Simulation summary

Within optB88-vdW, CaSn2S5 (space group Pmmn) (remark: doubtful: it includes the strain energy of another functional's geometry) is found to have an E_form of -0.87 eV atom⁻¹.
ZnHfN2 (space group P3m1, no. 156) was studied in r2SCAN+rVV10, where its E_form equals -1.23 eV atom⁻¹.
Zr3PtPd2Al3 (space group P-62m, no. 189) was studied in OFR2 (remark: doubtful: it includes the strain energy of another functional's geometry), where its E_form equals -0.87 eV atom⁻¹.
SrInGaO4 (space group Imma) was studied in r2SCAN+D3(BJ)-ATM, where its E_form equals -2.23 eV atom⁻¹.
Within r2SCAN+rVV10, BaCoGa6 (space group P4/mmm, no. 123) is found to have an E_form of -0.32 eV atom⁻¹.
Cd3Hg4STe6 (space group Cm, no. 8) was studied in WC (remark: doubtful: it includes the strain energy of another functional's geometry), where its E_form equals -0.24 eV atom⁻¹.
Mg2YCu2Ge2 (space group R-3m, no. 166) was studied in GGA-PBEsol, where its E_form equals -0.42 eV atom⁻¹.
Within r2SCAN meta-GGA, Ni6InGaN (space group F-43m, no. 216) is found to have an E_form of -0.17 eV atom⁻¹.
Pd2CoNiSb8 (space group P-1, no. 2) was studied in GGA-PBEsol, where its E_form equals -0.28 eV atom⁻¹.
Within r2SCAN meta-GGA, Ni2BiSbAsP (space group P21, no. 4) is found to have an E_form of -0.14 eV atom⁻¹.
Within GGA-PBEsol, Ta4Pt5 (space group I4/mmm, no. 139) is found to have an E_form of -0.52 eV atom⁻¹.
Within GGA-PBEsol, Hf3Zr4TiN8 (space group P3m1) is found to have an E_form of -1.84 eV atom⁻¹.